Computed values

Calculations on BaOPb3Sb2 (space group I4mm) with PBEsol yield a volume per atom of 29.2 Å³/atom. Calculations on IrPt10Rh (space group I4/mmm) (+3% biaxial strain in the (001) plane) with r2SCAN yield a lattice parameter a of 4.034 Å, a c-axis length of 22.64 Å, a density of 20.25 g/cm3, a ⟨dNN⟩ of 2.751 Å, a smallest first-neighbour distance of rhodium of 2.718 Å and a maximum first-shell Rh–neighbour separation r_max of 2.853 Å. With MACE-MPA-0 (machine-learned potential), we obtain for Ta8ZrNb (space group P-1) an isotropic shear modulus μ (Hill approximation) of 24.12 GPa, a Hill-averaged Young's modulus of 69.04 GPa, a highest zone-center phonon frequency of the computed cell of 148.9 cm^-1, a Ta4Nb–Ta4Zr mixing energy (I4/m endmembers as reference) of 10.77 meV/atom, a νH of 0.431 and an isotropic aggregate VP of 3.706 km s⁻¹. Calculations on AsCa2MgP (space group Cmc2_1) (+1.6% biaxial strain in the (010) plane) with PET-OMat-S (machine-learned potential) yield a volume per atom of 25.3 Å³/atom.